| formula | system | functional | remark | QCC C_Q for Zn-67 [MHz] |
|---|---|---|---|---|
| glassy InGaZnO₄ | Zn atom (bonded to 4 O; 2.50 Å from the defect) at interstitial H (charge +1; as a hydroxyl; nearest metals Zn at 2.4 Å, Zn at 2.5 Å, Zn at 2.6 Å, In at 2.7 Å and Zn at 2.9 Å) | HSE06 on r2SCAN geometries | such values missed their lab check; a learned potential made the glass; includes a lasting rearrangement of the glass | -19.4 |